amorphous InGaZnO4 of low density (5.24 g/cm³), O atom (bonded to 1 In and 2 Ga; 3.16 Å from the defect) at an O vacancy (charge 0; the missing O was bonded to 2 In and 2 Zn; nearest metals In at 1.7 Å, Zn at 1.9 Å, In at 2.1 Å, Zn at 2.1 Å and Ga at 3.4 Å)
functional: HSE06 on r2SCAN geometries
remark: such values missed their lab check; a learned potential made the glass
C_Q(¹⁷O): 5.16 MHz